cubic barium iridium oxide Ba2Ir3O9 (I23, no. 197), Sb on the Ir site (SbIr), 1 out of 6 | r2SCAN+D3(BJ) | N(E) within ~0.4 eV of EF: 0.446 states/eV per atom
hexagonal zirconium platinum silicide ZrPtSi (P-62m, no. 189) | PET-MAD-S 1.6+D3(BJ) (machine-learned potential) | lowest q = 0 optical phonon frequency ν_opt (minus sign if imaginary): 73.10 1/cm
LaIrZn11 (P-1), neutral O interstitial, 26-atom cell | r2SCAN | N(E) within ~0.4 eV of EF: 0.332 states/eV per atom
TiMo3Te8 (P-6m2), neutral Ti interstitial, 36-atom cell | r2SCAN+rVV10 | largest atomic shift in the host crystal: 1.915 Å
rhombohedral Mg-La-Au-Zn compound Mg2LaAu4Zn (R-3m, no. 166) | HSEsol | N(E) within ~0.2 eV of EF: 0.415 states/eV per atom
tetragonal Sr2ScSbO6 (I4/m, no. 87) | r2SCAN | lattice parameter a: 5.662 Å | c-axis lattice parameter: 8.126 Å
monoclinic HfZrS3Te (Pm, no. 6), 2D sheet, 1-layer | HSE06+D3 | cleavage energy: 0.21 J/m²
orthorhombic La-Y-In compound LaY3In2 (Pmc21, no. 26) | PBEsol (remark: without LO-TO splitting) | highest optical phonon frequency at Γ: 172 1/cm
trigonal scandium zirconium manganese arsenide Sc3Zr3MnAs2 (P31m, no. 157), neutral Mn antisite on the As site (MnAs), 27-atom host supercell | HSE06 | N(E) within ~0.4 eV of EF: 0.671 states/eV per atom | degree of spin polarisation around EF: 22.20 % | total spin moment per cell: 7.145 μB | largest atomic spin magnetic moment: 4.111 μB
Pb2SeTe (P4/nmm), (101) surface, 8.4 Å film | LDA | electron affinity: 3.95 eV
MoWNi4Si6 (Pm) | HSE06 | N(E) within ~0.4 eV of EF: 0.160 states/eV per atom
AuAg (Pmma), (100) surface, 11.9 Å film | r2SCAN | nearest-neighbor distance averaged over all atoms: 2.854 Å | slab thickness between the outermost nuclei: 9.640 Å | minimum interatomic distance: 2.854 Å
orthorhombic Sc-Zn-Al compound Sc2ZnAl3 (Pmm2, no. 25), neutral Zn-site vacancy (VZn), 36-atom host supercell, chemical potentials taken from the elemental phases | LDA (remark: doubtful: it includes the strain energy of another functional's geometry) | formation energy E_f: 1.81 eV
orthorhombic WMoS2Se2 (Pmc21, no. 26), 2D sheet, N = 2 layers | HSE06+D3(BJ) (remark: doubtful) | effective mass of electrons: 0.40 m0
(1 1 0)-oriented tetragonal Mg-Hf-Zr-Pd compound MgHfZrPd surface (P4mm, no. 99), 9.2 Å thick layer | r2SCAN | γ_surf: 1.64 J/m²
tetragonal titanium lead oxide TiPbO4 (I41md, no. 109), neutral O-site vacancy (VO) (next to 1 Pb and 2 Ti), 24-atom host supercell | DD-RSH-CAM | calculated largest eigenvalue gap in the neighborhood of the Fermi level: 2.570 eV | calculated HOMO-LUMO energy gap ΔEHL: 2.570 eV
monoclinic indium gallium aluminum antimonide In3GaAl2Sb6 (P2, no. 3), Hg on the In site (HgIn) (site 1 of 2), 1 out of 6 | PET-OMat-S (machine-learned potential) | ΔE_sub: 0.64 eV
monoclinic HfTiS2Se2 (Pm, no. 6), neutral S-site vacancy (VS) (next to 1 Hf and 2 Ti), 24-atom host supercell | SCAN | N(E) within ~0.4 eV of EF: 0.407 states/eV per atom
monoclinic yttrium scandium indium nitride YSc2InN4 (P2/m, no. 10), neutral In antisite on the Y site (InY), 32-atom host supercell, chemical potentials taken from the elemental phases | PET-OMat-S (machine-learned potential) | formation energy E_f: 4.03 eV
(10-11)-oriented rhombohedral Mg-Pt-Ag compound Mg4Pt2Ag surface (R-3m, no. 166), 11.5 Å thick layer | PBEsol | work function Φ: 3.54 eV
cubic Li-Nb-Co-Al compound LiNbCoAl (F-43m, no. 216) | r2SCAN | atomic volume: 13.0 A^3/atom
(11-20)-oriented rhombohedral yttrium scandium aluminum nitride YScAl2N4 surface (R3m, no. 160), 6.2 Å thick layer | vdW-DF3-opt1 | calculated Eg (direct): 1.573 eV
tetragonal lanthanum aluminum silicide LaAl2Si2 (I4/mmm, no. 139), neutral La-site vacancy (VLa), 45-atom host supercell | PBEsol | N(E) within ~0.4 eV of EF: 0.473 states/eV per atom
monoclinic aluminum tantalum selenide AlTaSe4 (P2/m, no. 10) | r2SCAN+D3(BJ) | N(E) within ~0.4 eV of EF: 0.169 states/eV per atom